DFT results

Q: What does N12 give for the (112̄0) surface of LaRuSbO₆ (P312) (thickness t = 7.9 Å)?
A: The electron affinity (EA) is 5.06 eV.

Q: What does DFT (LDA) give for a (110) film of ZrNi2Ga (about 8 Å thick, with In for the outermost Ga)?
A: The N(E) within ~0.2 eV of E_F is 0.667 states/eV per atom.

Task: estimate the DFT-PBEsol result for substitutional Ir on the Mg site (Ir_Mg) in beta-NaFeO2-type MgSiN₂ (on 1 of 8 sublattice sites).
Answer: total magnetization of the cell 1 μ_B and largest atomic spin magnetic moment 0.439 μ_B

Q: What does DFT-r2SCAN give for Ga6Al2N3As5 (P1)?
A: The a is 3.681 Å, the lattice constant b is 6.397 Å and the lattice constant c is 12.17 Å.

Task: estimate the PET-OMAD-S (machine-learned potential) result for substitutional Au on the Ge site (Au_Ge) in A15 Nb₃Ge (on 1 of 8 sublattice sites).
Answer: substitution energy E_sub 0.83 eV

Q: What does DFT-r2SCAN give for substitutional Ag on the Zn site (Ag_Zn) in FrZnAs (P6̄m2) (on 1 of 12 sublattice sites)?
A: The substitution energy E_sub is 1.02 eV.

Q: What does DFT-HSE06 give for an ultrathin sheet of Hf₄TiSSe₉?
A: The valence band maximum below the vacuum level is 6.14 eV.

Task: estimate the PET-OMat-S (machine-learned potential) result for Fe3RuGa2 (P1).
Answer: bulk elastic modulus 129 GPa

Task: estimate the AM05 result for the (100) surface of Fe₃Pt₄Ni₂ (C2/m) (thickness t = 15.7 Å).
Answer: net magnetic moment μ 1.29 μB per atom

Task: estimate the DFT-PBEsol result for the (100) surface of BaMgCu (P4/nmm) (10.8 Å film).
Answer: work function 2.95 eV

Task: estimate the BEEF-vdW result for the (010) surface of Zr₂S₃ (C2/m) (thickness t = 16.1 Å).
Answer: N(E) within ~0.2 eV of E_F 0.438 states/eV per atom

Task: estimate the r2SCAN+SOC result for the (100) surface of ZrNb2C2 (Immm) (8.1 Å film).
Answer: work function 3.37 eV

Q: What does DFT-HSE06 give for the (100) surface of Ba₂YO₃F (P4/nmm) (thickness t = 10.8 Å)?
A: The calculated minimum direct energy gap is 3.530 eV.

Q: What does WC give for Zn₅TeS₂Se₂ (P1)?
A: The hole effective mass (harmonic mean over directions) is 0.281 m_0.

Task: estimate the WC result for the neutral Cu vacancy (V_Cu) in Ba₃RuCu₂O₉ (P3̄m1) (supercell size: 30 atoms).
Answer: N(E) within ~0.4 eV of E_F 0.593 states/eV per atom and largest atomic spin magnetic moment 0.762 μ_B

Q: What does r2SCAN+D3(BJ)-ATM give for substitutional Ti on the Sc site (Ti_Sc) (9-fold site) in Sc₅Si₂Sb (Fmmm) (on 1 of 20 sublattice sites) (remark: doubtful: it includes the strain energy of another functional's geometry)?
A: The substitution energy E_sub is -0.19 eV.

Task: estimate the optPBE-vdW result for substitutional As on the Fe site (As_Fe) (next to 4 Fe and 4 Ga) in D03 Fe₃Ga (on 1 of 24 sublattice sites).
Answer: N(E) within ~0.4 eV of E_F 0.912 states/eV per atom, spin polarization near E_F -37.48 % and largest atomic spin magnetic moment 2.402 μ_B

Task: estimate the DFT-PBEsol result for substitutional Cl on the N site (Cl_N) in V₃Ga₂N (P4₁32) (on 1 of 4 sublattice sites).
Answer: substitution energy E_sub 3.08 eV

Task: estimate the DFT-r2SCAN result for YGaSe₂ (R3m).
Answer: arithmetic mean of the Voigt and Reuss shear moduli 22.69 GPa, isotropic Young's modulus in the Voigt–Reuss–Hill (VRH) scheme 57.02 GPa, Poisson's ratio (Hill) 0.257, longitudinal wave speed c_L in a polycrystal 3.727 km s⁻¹, transverse wave speed c_T in a polycrystalline solid 2.133 km s⁻¹ and Debye temperature derived from elastic moduli 237.1 K

Q: What does DFT-HSE06 give for bixbyite In2O3 (Ia-3)?
A: The calculated largest energy gap near the Fermi level is 2.608 eV and the calculated highest occupied to lowest unoccupied eigenvalue gap is 2.608 eV.
In experiments on it, the optical gap is 3.75 eV (undoped).

Q: What does vdW-DF-C09 give for the (100) surface of LaIrAl₃ (I4mm) (thickness t = 8.6 Å)?
A: The work function is 3.58 eV.

Task: estimate the r2SCAN+rVV10 result for the (001) surface of monoclinic LaTaO₄ (P2₁/c) (thickness t = 3.8 Å) (remark: doubtful: it includes the strain energy of another functional's geometry).
Answer: surface formation energy 1.02 J m-2

Task: estimate the MS1 result for the (112̄0) surface of MgHfAs₂ (R3̄m) (thickness t = 11.4 Å).
Answer: N(E) within ~0.2 eV of E_F 0.092 states/eV per atom

Task: estimate the TASK result for neutral interstitial Cu (Cuᵢ) in InAl₄As₄Sb (R3m) (supercell size: 40 atoms) (remark: doubtful: the moment doesn't fit the electron count, so bands are partly filled on this k-mesh).
Answer: total magnetization of the cell 0.571 μ_B and largest atomic spin magnetic moment 0.100 μ_B